Relaxed structures from a DFT study of interstitial H in amorphous In-Ga-Sn-Zn oxide (In:Ga:Sn:Zn = 2:1:1:2)

They can include metastable forms and reference structures, such as a clean host or a free molecule. Learned potentials proposed many of the starting structures, and made any amorphous part.

A periodic cell (Ga10HIn20O85Sn10Zn20, charge -1), relaxed in r2SCAN:
146
Lattice="12.1908 0 0 0 12.1908 0 0 0 12.1908" pbc="T T T"
O 12.016 0.57 0.352
O 8.478 7.615 0.387
O 2.151 2.479 0.519
Sn 3.88 1.482 0.609
Zn 3.211 7.137 0.632
O 8.386 2.126 0.69
O 5.613 0.513 0.758
O 5.201 7.37 0.861
O 3.318 5.255 1.053
Zn 5.388 5.302 1.137
O 9.921 11.267 1.065
In 0.197 2.567 1.21
O 11.161 6.164 1.194
In 8.696 9.617 1.354
Zn 5.805 10.872 1.362
In 12.045 8.226 1.474
O 2.04 8.243 1.654
O 8.22 4.479 1.816
Sn 2.454 10.277 1.836
O 2.929 0.07 1.889
O 0.419 10.262 1.975
In 8.792 6.545 2.106
O 4.446 9.809 2.337
In 11.367 11.919 2.356
O 10.742 3.449 2.507
O 10.178 8.592 2.486
O 1.204 4.282 2.615
Sn 8.689 2.636 2.656
O 7.326 10.573 2.662
O 3.768 2.566 2.759
In 5.333 7.871 2.858
O 0.394 1.416 3.022
Sn 3.178 4.718 3.027
O 5.275 4.957 3.038
Sn 11.687 5.259 3.007
O 6.912 1.627 3.229
O 7.386 7.67 3.209
O 9.777 1.036 3.276
Zn 2.228 1.22 3.296
O 3.472 6.821 3.538
O 0.229 7.127 3.484
Zn 1.938 7.977 3.74
Ga 7.197 11.999 3.726
O 9.965 6.145 3.788
O 2.307 9.991 3.976
O 5.35 11.922 4.136
Sn 4.932 1.659 4.151
In 11.204 2.24 4.397
Zn 6.595 4.476 4.364
Zn 4.348 10.235 4.436
O 11.573 11.398 4.45
In 10.668 8.144 4.533
O 8.486 3.422 4.59
O 11.576 4.335 4.948
O 5.242 8.332 4.942
O 3.089 1.133 5.031
O 2.776 4.814 5.016
Ga 0.862 10.472 5.063
Zn 7.19 7.834 5.179
O 5.657 3.007 5.367
O 7.535 5.821 5.391
O 7.953 12.165 5.374
In 9.58 5.115 5.578
In 3.995 6.65 5.638
O 0.146 8.879 5.589
O 9.383 9.484 5.606
In 9.881 11.547 5.635
O 10.047 1.623 6.083
O 0.416 2.046 6.067
In 1.204 4.083 6.146
In 7.792 1.957 6.151
O 4.058 10.587 6.322
O 2.546 8.013 6.38
O 10.508 7.021 6.5
O 1.304 11.344 6.625
Sn 2.077 1.07 6.823
O 4.965 5.381 6.871
Zn 4.562 3.494 7.007
O 5.98 0.936 7.106
O 2.674 2.988 7.249
In 0.596 7.543 7.19
O 7.355 7.855 7.181
In 6.987 5.615 7.403
Ga 11.271 1.556 7.516
O 0.359 5.416 7.489
In 9.33 8.595 7.53
Ga 4.871 11.797 7.459
O 7.156 3.35 7.641
O 9.194 4.92 7.644
Sn 3.436 9.303 7.705
O 10.608 11.821 7.729
O 3.396 0.475 8.192
O 8.352 1.294 8.312
O 4.591 7.786 8.303
Zn 10.673 5.825 8.356
O 11.572 8.914 8.438
O 0.668 1.039 8.507
Zn 6.332 8.84 8.528
In 0.303 11.012 8.504
O 8.372 10.208 8.661
O 4.983 10.396 8.73
Ga 6.469 1.715 8.773
O 10.847 2.824 8.789
Ga 9.056 11.905 8.861
O 4.908 2.872 8.985
O 1.894 6.996 8.958
In 8.858 3.389 9.087
O 2.054 9.817 9.062
Zn 1.196 5.24 9.321
Zn 3.124 2.084 9.446
O 6.715 5.548 9.415
O 9.39 7.419 9.383
Ga 3.619 6.866 9.561
O 6.266 0.346 10.031
O 1.83 3.559 10.002
Zn 0.101 2.634 10.07
O 11.622 6.126 10.055
Sn 11.084 8.144 10.263
Sn 5.609 4.149 10.398
O 3.97 5.329 10.424
O 6.737 8.371 10.378
O 7.306 2.853 10.485
O 0.066 11.104 10.534
Zn 4.651 11.521 10.452
O 9.356 0.097 10.64
Zn 8.147 9.754 10.598
In 7.886 6.626 10.804
Ga 1.929 9.189 10.847
O 3.248 0.681 10.965
O 9.166 4.782 10.977
O 3.411 8.038 11.039
O 10.041 9.562 11.2
O 0.429 8.303 11.535
Zn 5.309 8.723 11.62
Ga 10.748 11.458 11.599
Zn 1.438 12.177 11.561
In 7.472 0.579 11.746
O 11.678 3.416 11.701
Zn 2.797 4.066 11.709
Zn 10.988 5.166 11.702
H 4.873 10.32 11.674
O 4.665 3.148 11.917
O 6.643 5.064 11.953
O 2.4 10.495 12.022
Ga 8.076 3.823 12.17
O 7.366 10.63 12.161

A periodic cell (Ga10HIn20O85Sn10Zn20, charge -1), relaxed in HSE06:
146
Lattice="12.1908 0 0 0 12.1908 0 0 0 12.1908" pbc="T T T"
O 12.015 0.573 0.359
O 8.47 7.611 0.403
O 2.153 2.471 0.535
Sn 3.874 1.474 0.592
O 5.6 0.513 0.748
O 8.357 2.132 0.693
Zn 3.201 7.128 0.651
O 5.188 7.365 0.884
O 3.312 5.245 1.061
Zn 5.382 5.306 1.148
O 9.95 11.242 1.069
In 0.198 2.565 1.216
O 11.178 6.178 1.196
In 8.702 9.624 1.365
Zn 5.806 10.882 1.374
In 12.034 8.232 1.476
O 2.027 8.25 1.651
O 8.23 4.479 1.815
Sn 2.45 10.274 1.834
O 2.927 0.063 1.874
O 0.423 10.263 1.972
In 8.771 6.55 2.121
O 4.435 9.811 2.339
In 11.375 11.92 2.356
O 10.746 3.461 2.504
O 10.172 8.593 2.497
O 1.201 4.298 2.625
Sn 8.682 2.641 2.655
O 7.335 10.588 2.66
O 3.768 2.563 2.769
In 5.314 7.885 2.865
O 0.387 1.419 3.023
Sn 3.171 4.716 3.028
O 5.254 4.938 3.049
Sn 11.679 5.264 2.997
O 6.908 1.629 3.228
O 7.353 7.645 3.217
O 9.787 1.062 3.253
Zn 2.228 1.224 3.277
O 3.463 6.819 3.535
O 0.213 7.125 3.471
Zn 1.923 7.974 3.72
Ga 7.196 12.008 3.73
O 9.96 6.147 3.783
O 2.299 9.993 3.969
Sn 4.924 1.655 4.145
O 5.354 11.929 4.142
In 11.197 2.253 4.387
Zn 6.571 4.457 4.387
Zn 4.327 10.249 4.448
O 11.566 11.378 4.44
In 10.675 8.139 4.539
O 8.488 3.409 4.589
O 11.563 4.342 4.938
O 5.222 8.32 4.941
O 3.086 1.122 5.021
O 2.758 4.829 5.008
Ga 0.856 10.463 5.063
Zn 7.152 7.796 5.187
O 5.646 2.977 5.372
O 7.532 5.798 5.404
O 7.982 12.176 5.357
In 9.571 5.116 5.567
In 3.977 6.649 5.627
O 0.177 8.847 5.57
O 9.43 9.496 5.626
In 9.898 11.548 5.644
O 10.062 1.611 6.074
O 0.415 2.067 6.053
In 1.192 4.095 6.13
In 7.804 1.945 6.157
O 4.061 10.573 6.344
O 2.567 8.009 6.418
O 10.484 7.027 6.495
O 1.291 11.356 6.611
Sn 2.066 1.081 6.802
O 4.978 5.39 6.836
Zn 4.548 3.507 7.003
O 6.011 0.905 7.125
O 2.661 2.997 7.22
In 0.619 7.558 7.2
O 7.353 7.849 7.183
In 6.986 5.602 7.409
Ga 11.277 1.556 7.51
O 0.37 5.443 7.464
In 9.316 8.596 7.525
Ga 4.862 11.801 7.465
O 7.171 3.341 7.628
O 9.203 4.909 7.634
Sn 3.451 9.299 7.728
O 10.614 11.821 7.733
O 3.391 0.499 8.161
O 8.363 1.294 8.317
Zn 10.663 5.863 8.331
O 4.594 7.795 8.34
O 11.596 8.911 8.435
O 0.675 1.035 8.47
Zn 6.339 8.833 8.545
In 0.319 11.025 8.499
O 8.385 10.208 8.665
O 4.979 10.406 8.739
Ga 6.48 1.716 8.774
O 10.838 2.803 8.796
Ga 9.067 11.905 8.865
O 4.921 2.879 8.977
O 1.901 6.994 8.967
In 8.859 3.389 9.072
O 2.06 9.812 9.063
Zn 1.183 5.246 9.306
Zn 3.129 2.087 9.434
O 6.729 5.541 9.418
O 9.397 7.434 9.382
Ga 3.617 6.86 9.575
O 6.275 0.366 10.05
O 1.822 3.562 9.994
O 11.612 6.142 10.044
Zn 0.083 2.666 10.082
Sn 11.095 8.154 10.246
Sn 5.616 4.145 10.396
O 3.984 5.319 10.415
O 6.754 8.363 10.392
O 7.316 2.873 10.466
O 0.059 11.129 10.518
Zn 4.671 11.526 10.466
O 9.351 0.083 10.648
Zn 8.164 9.75 10.608
In 7.899 6.622 10.807
Ga 1.933 9.177 10.849
O 3.246 0.677 10.963
O 9.163 4.792 10.988
O 3.406 8.024 11.052
O 10.058 9.554 11.193
O 0.419 8.316 11.528
Zn 5.311 8.694 11.622
Ga 10.751 11.454 11.597
Zn 1.437 12.159 11.573
O 11.694 3.436 11.724
Zn 2.802 4.052 11.708
Zn 10.988 5.181 11.703
H 4.884 10.309 11.695
In 7.474 0.572 11.754
O 4.656 3.129 11.891
O 6.632 5.052 11.955
O 2.399 10.481 12.025
Ga 8.072 3.828 12.169
O 7.384 10.637 12.171

A periodic cell (Ga10HIn20O85Sn10Zn20, charge -1), relaxed in r2SCAN:
146
Lattice="12.1908 0 0 0 12.1908 0 0 0 12.1908" pbc="T T T"
O 6.976 10.04 0.086
O 8.423 7.484 0.345
O 5.52 0.336 0.41
O 11.898 0.523 0.387
Sn 3.767 1.331 0.378
O 8.423 2.148 0.6
O 2.223 2.551 0.692
Zn 3.398 7.133 0.77
O 3.442 5.219 1.131
In 0.21 2.523 1.23
O 11.106 6.204 1.222
O 5.357 7.298 1.171
O 9.764 11.146 1.155
Zn 5.492 5.305 1.305
Zn 5.744 10.946 1.409
In 12.051 8.236 1.478
O 2.073 8.215 1.618
In 8.499 9.504 1.556
O 2.886 0.085 1.833
H 4.781 2.26 1.752
O 8.232 4.499 1.791
Sn 2.415 10.261 1.768
O 0.389 10.279 1.915
In 8.852 6.527 2.096
O 4.396 9.914 2.332
In 11.308 11.901 2.376
O 10.794 3.503 2.457
O 1.196 4.424 2.519
O 10.183 8.591 2.47
Sn 8.85 2.687 2.591
O 7.161 10.668 2.749
O 0.358 1.432 3.019
O 7.115 1.709 3.021
Sn 11.707 5.295 3.027
O 5.243 4.519 3.095
O 7.546 7.888 3.144
In 5.4 8.166 3.06
O 9.838 1.042 3.236
Sn 3.059 4.818 3.177
Zn 2.218 1.252 3.315
Sn 5.185 2.291 3.477
O 3.619 6.832 3.545
O 0.262 7.17 3.48
Zn 2.021 7.932 3.698
Ga 7.032 12.141 3.742
O 3.245 2.833 3.768
O 10.003 6.154 3.805
O 2.267 9.91 3.906
O 5.178 0.283 3.952
Zn 3.877 11.089 4.334
In 11.193 2.216 4.46
In 10.657 8.171 4.486
O 11.587 11.466 4.532
O 8.878 3.308 4.6
Zn 6.297 4.801 4.705
O 2.319 0.174 4.941
O 11.677 4.337 4.966
O 5.477 8.059 5.105
Ga 0.954 10.59 5.07
O 5.916 2.92 5.23
O 2.544 5.219 5.159
Zn 7.423 7.894 5.203
O 7.921 12.161 5.317
O 7.726 5.844 5.367
O 0.034 9.02 5.538
In 9.697 5.057 5.583
O 9.249 9.389 5.597
In 9.832 11.469 5.635
In 3.996 6.754 5.819
In 7.85 1.983 6.027
O 10.069 1.46 6.135
O 0.408 2.058 6.145
O 4.324 10.493 6.131
In 1.243 4.067 6.254
O 2.441 8.057 6.41
O 5.201 5.22 6.487
O 10.576 7.006 6.495
Sn 2.053 0.88 6.796
Zn 4.7 3.31 6.799
O 1.564 10.858 6.856
O 6.064 0.967 7.007
In 0.471 7.577 6.995
O 2.793 2.802 7.074
O 7.425 7.759 7.254
Ga 5.061 11.737 7.257
In 7.123 5.589 7.389
Ga 11.299 1.416 7.543
O 7.283 3.333 7.588
O 0.548 5.524 7.634
In 9.354 8.559 7.576
Sn 3.288 9.492 7.586
O 9.344 4.864 7.672
O 10.59 11.682 7.771
O 3.552 0.4 8.066
O 4.473 7.797 8.118
O 0.736 0.819 8.387
O 8.382 1.245 8.379
Zn 10.775 5.807 8.43
Zn 6.254 8.782 8.441
O 11.617 8.837 8.466
O 4.976 10.373 8.608
In 0.301 10.861 8.573
Ga 6.489 1.73 8.662
O 8.329 10.135 8.658
O 4.941 2.932 8.797
O 10.9 2.656 8.851
Ga 9.027 11.818 8.87
In 8.919 3.312 9.068
O 2.209 9.953 9.239
Zn 3.136 2.249 9.3
O 6.743 5.486 9.378
O 9.494 7.335 9.365
Zn 1.327 5.486 9.514
O 2 7.289 9.495
Ga 3.832 7.032 9.672
O 6.081 0.368 9.876
Zn 4.276 11.761 9.913
O 1.857 3.655 9.975
Zn 0.121 2.832 10.096
O 11.675 6.113 10.163
O 6.752 8.238 10.246
Sn 5.58 4.13 10.324
Sn 11.128 8.13 10.319
O 7.274 2.797 10.427
O 4.001 5.374 10.366
O 11.988 11.144 10.52
Zn 8.093 9.698 10.634
In 7.963 6.564 10.718
O 9.037 12.026 10.732
O 2.942 0.692 10.795
Ga 2.105 8.936 10.83
O 9.178 4.716 10.934
O 3.825 8.141 11.218
O 9.968 9.468 11.221
In 7.29 0.808 11.543
O 4.505 2.945 11.539
Zn 1.246 11.979 11.526
O 0.445 8.377 11.588
Ga 10.555 11.358 11.687
O 11.73 3.462 11.761
Zn 2.833 4.088 11.779
Zn 10.965 5.172 11.778
Zn 5.77 8.497 11.891
O 6.549 4.949 11.955
O 2.444 10.432 11.95
Ga 8.063 3.847 12.164

A periodic cell (Ga10HIn20O85Sn10Zn20, charge -1), relaxed in HSE06:
146
Lattice="12.1908 0 0 0 12.1908 0 0 0 12.1908" pbc="T T T"
O 6.983 10 0.106
O 8.43 7.461 0.34
O 5.526 0.34 0.393
O 11.9 0.528 0.401
Sn 3.772 1.325 0.379
O 8.403 2.161 0.607
O 2.231 2.534 0.703
Zn 3.393 7.13 0.787
O 3.427 5.21 1.136
In 0.217 2.521 1.239
O 11.109 6.21 1.228
O 5.353 7.271 1.184
O 9.798 11.118 1.158
Zn 5.474 5.286 1.303
Zn 5.754 10.949 1.402
In 12.042 8.245 1.476
O 2.061 8.222 1.615
In 8.502 9.514 1.569
H 4.815 2.259 1.741
O 2.9 0.074 1.828
O 8.258 4.508 1.795
Sn 2.422 10.256 1.767
O 0.401 10.278 1.929
In 8.853 6.54 2.1
O 4.4 9.886 2.288
In 11.319 11.904 2.376
O 10.799 3.509 2.462
O 1.189 4.432 2.537
O 10.172 8.584 2.472
Sn 8.856 2.696 2.591
O 7.18 10.697 2.735
O 0.356 1.437 3.025
O 7.121 1.73 3.035
Sn 11.697 5.3 3.02
In 5.38 8.156 3.05
O 5.23 4.511 3.101
O 7.527 7.883 3.147
O 9.856 1.063 3.216
Sn 3.051 4.806 3.171
Zn 2.218 1.243 3.309
Sn 5.185 2.29 3.473
O 3.585 6.819 3.54
O 0.246 7.165 3.457
O 3.254 2.826 3.733
Zn 1.998 7.944 3.68
Ga 7.042 12.157 3.736
O 10 6.163 3.809
O 5.186 0.284 3.932
O 2.284 9.929 3.901
Zn 3.871 11.114 4.369
In 11.194 2.225 4.456
In 10.657 8.177 4.483
O 11.588 11.451 4.529
O 8.881 3.306 4.598
Zn 6.278 4.78 4.718
O 2.321 0.193 4.961
O 11.665 4.345 4.961
O 5.439 8.036 5.083
Ga 0.959 10.589 5.07
O 5.893 2.903 5.234
O 2.557 5.187 5.157
Zn 7.375 7.841 5.195
O 7.95 12.182 5.294
O 7.717 5.817 5.378
O 0.081 8.982 5.484
In 9.69 5.055 5.573
O 9.308 9.418 5.617
In 9.848 11.485 5.645
In 3.969 6.74 5.797
In 7.85 1.983 6.013
O 10.079 1.462 6.128
O 0.404 2.079 6.146
In 1.229 4.076 6.248
O 4.312 10.488 6.159
O 5.196 5.237 6.491
O 10.571 7.021 6.498
O 2.449 8.036 6.461
Sn 2.043 0.897 6.801
Zn 4.677 3.33 6.8
O 1.551 10.856 6.855
O 6.09 0.93 7.009
In 0.461 7.593 6.984
O 2.773 2.812 7.071
O 7.417 7.756 7.239
Ga 5.045 11.739 7.278
In 7.119 5.582 7.392
Ga 11.294 1.425 7.543
O 7.296 3.322 7.569
O 0.552 5.547 7.615
In 9.331 8.568 7.566
Sn 3.29 9.482 7.609
O 9.345 4.86 7.658
O 10.586 11.693 7.778
O 3.543 0.421 8.059
O 4.469 7.813 8.158
O 0.729 0.817 8.366
O 8.393 1.248 8.392
Zn 10.762 5.838 8.405
Zn 6.248 8.772 8.457
O 11.636 8.841 8.462
Ga 6.498 1.731 8.643
O 4.961 10.382 8.622
In 0.304 10.87 8.572
O 8.331 10.137 8.662
O 4.957 2.94 8.789
O 10.894 2.657 8.856
Ga 9.027 11.819 8.88
In 8.916 3.314 9.054
O 2.194 9.933 9.235
Zn 3.149 2.269 9.315
O 6.783 5.458 9.382
O 9.498 7.355 9.351
Zn 1.308 5.495 9.502
O 2.011 7.279 9.55
Ga 3.837 7.031 9.7
O 6.084 0.387 9.871
Zn 4.286 11.778 9.921
O 1.849 3.666 9.976
Zn 0.108 2.844 10.11
O 11.656 6.13 10.152
Sn 5.595 4.121 10.324
Sn 11.133 8.14 10.3
O 6.764 8.216 10.252
O 7.284 2.801 10.412
O 4.035 5.368 10.358
O 11.975 11.179 10.507
Zn 8.095 9.688 10.643
In 7.989 6.56 10.707
O 9.018 12.021 10.745
O 2.945 0.686 10.812
Ga 2.101 8.923 10.836
O 9.181 4.715 10.938
O 3.827 8.139 11.239
O 9.977 9.468 11.198
In 7.285 0.844 11.527
O 4.494 2.926 11.509
Zn 1.24 11.966 11.54
O 0.423 8.388 11.586
Ga 10.549 11.354 11.682
O 11.756 3.478 11.784
Zn 2.835 4.071 11.782
Zn 10.971 5.18 11.779
Zn 5.784 8.464 11.904
O 6.542 4.915 11.962
O 2.426 10.417 11.957
Ga 8.074 3.861 12.175
